Computed values

When Li7Sr3Si2 in P-3m1 is calculated with r2SCAN, the calculated bandgap energy is 0.00 eV.